First-principles data

[DFT (LDA)] diindium pentatelluride(I) in Cc, #9 (remark: doubtful: it includes the strain energy of another functional's geometry): formation energy = -0.17 eV per atom; vs observed: In2Te5 (phase not stated): formation enthalpy -191.7 kJ/mol
[r2SCAN+rVV10] Ta2SnTe6 in C2/m, #12: formation energy = -0.33 eV per atom
[DFT (PBEsol)] Sc5RhAu4 in P4/mmm, #123: formation energy = -0.85 eV per atom
[DFT (PBEsol)] Rb2CoF6 in Fm-3m, #225 (remark: doubtful): formation energy = -2.29 eV per atom
[rVV10] ordered In0.25Ga0.75Te0.25Se0.75 in Cm, #8, 2D form, 1-layer-thick film: formation energy = -0.38 eV per atom
[DFT (r2SCAN)] InGa4NAs4 in Cm, #8: formation energy = -0.31 eV per atom
[DFT (PBEsol)] AgRh3Ni4Pt in Cm, #8: formation energy = 0.12 eV per atom
[hybrid DFT (HSE06)] Ba2AgAuAs2 in P-6m2, #187 (remark: doubtful: it includes the strain energy of another functional's geometry): formation energy = -0.99 eV per atom
[PET-MAD-S 1.6 (machine-learned potential)] ordered ZrSb0.5As0.25P0.25 in P-3m1, #164: formation energy = -1.21 eV per atom
[vdW-DF3-opt1] ordered Cu2ZnSiS3Te0.5Se0.5 in Pm, #6 (remark: doubtful: it includes the strain energy of another functional's geometry): formation energy = -0.52 eV per atom
[DFT (LDA)] Mg4ScZn5 in P4/mmm, #123 (remark: doubtful: it includes the strain energy of another functional's geometry): formation energy = -0.11 eV per atom
[DFT (r2SCAN)] AgGaS2 (silver gallium disulfide) in Pmn2_1, #31: formation energy = -0.53 eV per atom; vs observed: AgGaS2 (I-42d): formation enthalpy -302.8 kJ/mol (298 K, EMF)
[DFT (PBEsol)] Au3In3BiSb2 in P3m1: formation energy = -0.10 eV per atom
[DFT (PBEsol)] SrYAu2Zn2 in P-3m1, #164: formation energy = -0.62 eV per atom
[PBEsol+D3(BJ)] LiO2 in Pa-3 (remark: doubtful: it includes the strain energy of another functional's geometry): formation energy = -0.91 eV per atom
[DFT (PBEsol)] Nb3CrAl2C2 in P3m1, #156: formation energy = -0.46 eV per atom